1. AuNp(PO4)2 (space group P-1, triclinic): r2SCAN+U magnetic moment 0.2 Bohr magnetons per atom
2. manganese(II) molybdate (space group I-4, tetragonal): r2SCAN+U+rVV10 average electron effective mass 3.80 m_0
3. C6H12N2O7Te (space group P-1, triclinic): r2SCAN+rVV10 shifted to the HSE06 gap direct optical absorption onset E_onset at 1 μm⁻¹ 4.49 eV, calculated absorption onset relative to the band gap 0.25 eV, direct optical absorption onset E_onset at 10 μm⁻¹ 4.93 eV, α at 589 nm (direct transitions only) 0.00 per μm, theoretical maximum power conversion efficiency of a 0.5 μm thick solar cell from direct absorption 0.0 %
4. Y2NiGa3 (space group P3m1, trigonal): DFT (r2SCAN) Ga 4p PDOS per atom integrated over occupied states 2.3, centre of gravity of the occupied Ga 4p states with respect to the Fermi energy -2.53 eV